Within HSE06-D3//r2SCAN+rVV10, (allyl)(cyclopentadienyl)palladium adsorbed on hydroxylated α-Al2O3(0001), with 15.3 bridging OH per nm² (coverage 0.73 per nm², intact) (remark: not checked against measurements) is found to have an adsorption energy (negative if bound) of -0.98 eV.
Within transition-state theory on rev-vdW-DF2//r2SCAN+rVV10, the reaction HfCp(NMe2)3 → Hf(NMe2)3* + C5H5* (HfCp(NMe2)3 = (cyclopentadienyl)tris(dimethylamido)hafnium) on Ru(0001), with a full layer of H in fcc hollows (1.01 nm² cell, gas at 10 Pa) (remark: this method missed its lab check on sticking probabilities; a lower, reacted state exists; another reaction may be faster; crowded by its periodic images; the product can fall back, so it assumes a further step that takes 1 s; with estimated vibrations) is found to have a log10 of the net rate per site in s⁻¹, ignoring competing reactions (150 °C) of -17.0, a log10 of the net rate per site in s⁻¹, ignoring competing reactions (250 °C) of -16.8, a log10 of the net rate per site in s⁻¹, ignoring competing reactions (350 °C) of -16.6 and a log10 of the net rate per site in s⁻¹, ignoring competing reactions (450 °C) of -16.4.